| compound | space group | theory | lowest optical phonon at the zone centre (negative if imaginary) [cm⁻¹] |
|---|---|---|---|
| LaRuSi3 | I4mm | PET-MAD-S 1.6 (machine-learned potential) | 118.4 |